CdAs2 [C2221] was studied in r2SCAN, where its net magnetic moment equals 0.0 μB/atom.